Simulation summary

tetragonal Zn3Mg5O8 (space group I4/mmm) by DFT (r2SCAN) → rigidity modulus 108 GPa, Young modulus 270 GPa
α-ThSi2-type LaSi2 (space group I41/amd) by DFT (r2SCAN) → net spin moment 0.0 Bohr magnetons per atom
Mg5Zn14ScO(OH)20F19 (space group P1) by DFT (r2SCAN) → rigidity modulus 47 GPa, Young modulus 123 GPa
orthorhombic InSc4Se6 (space group Cmcm) by DFT (r2SCAN) → rigidity modulus 31 GPa, Young modulus 77 GPa
monoclinic TaHf3Bi4Rb7O18 (space group Pm) by DFT (r2SCAN) → formation enthalpy -2.3 eV/atom
triclinic Ni5OF8 (space group P-1) by r²SCAN+U → calculated bandgap 3.1 eV
monoclinic GaBeCuSe3 (space group Cc) by r²SCAN+rVV10 → mean atomic volume 20 Å^3/atom
Nb4W5 (space group Im-3m) by r²SCAN, for its lowest face → E_surf 2.83 J m-2, Φ 4.58 eV
tetragonal GeS2 (space group I-42d) by vdW-DF-cx → calculated smallest direct band-gap energy Eg,dir 2.54 eV
tetragonal Hf2MgSrO6 (space group P42/nmc) by DFT (r2SCAN) → incompressibility 182 GPa
cubic In2S3 (space group Ia-3) by r²SCAN+rVV10 → rigidity modulus 23 GPa, Young modulus 63 GPa
trigonal Cr2Ni8O11 (space group P-3), (0001) slab by r²SCAN+U → surface energy per unit area 1.5 J m-2
hexagonal Al2CuAgO4 (space group P-6m2), neutral missing oxygen atom (V_O) by hybrid DFT (HSE06) → change in net magnetic moment per vacancy 0.00 Bohr magnetons
orthorhombic Ga2ZnSiN4 (space group Pmn21) by the study of doping limits (r²SCAN, against HSE06's band edges) → E_pin(p-type) − E_VBM 2.31 eV, n-type Fermi-level pinning position below the conduction band edge 0.50 eV
rhombohedral Fe2ZnO4 (space group R-3) by hybrid DFT (HSE06) → site magnetic moment (max.) 3.77 Bohr magnetons, saturation magnetization 0.00 T, E(lowest non-FM order) − E(FM) -262 meV per magnetic atom; vs measured: Fe2ZnO4 (spinel, Fd-3m): ordered moment 4 μB (for Fe, extrapolated to 0 K), saturation magnetisation 0.197 T (film, nanostructure, sputtered, annealed 400 C in air, nanocrystalline, cation-disordered, field in plane)
monoclinic SbBO3 (space group P21/c) by DFT (r2SCAN) → Wulff-averaged surface energy 0.22 J m-2